Q: What does DFT-r2SCAN give for Ba2Mg4Zn3Al (P-4m2)?
A: The volume is 26.7 Å³/atom.